First-principles data

single Co adatom on Cu(111) with Pb in a quarter of its top layer by r2SCAN+rVV10 (remark: the added element's arrangement is assumed) -> energy change when the adatom swaps with a surface atom -0.721 eV